Task: estimate the r²SCAN+rVV10 result for Mg2CoSe3 [Cmc21].
Answer: formation energy -1.02 eV per atom

Task: estimate the r²SCAN result for Sr2Mg3S5 [R-3m].
Answer: formation energy -1.91 eV per atom

Q: What does r²SCAN give for Th2FeC2 [I4/mmm]?
A: The formation energy is -0.37 eV per atom.

Q: What does r²SCAN+rVV10 give for NaCdInBi2 [P2/m]?
A: The formation energy is -0.19 eV per atom.

Task: estimate the r²SCAN+rVV10 result for Sc3MgPtP5 [R3m].
Answer: formation energy -1.18 eV per atom

Task: estimate the r²SCANh result for monoclinic Sm2MoO6.
Answer: formation energy -3.18 eV per atom

Task: estimate the r²SCAN result for CsRbAg2(NO3)2F2 [P-6m2].
Answer: formation energy -1.05 eV per atom

Q: What does r²SCAN+rVV10 give for Bi2FeMoO7 [Cc]?
A: The formation energy is -1.69 eV per atom.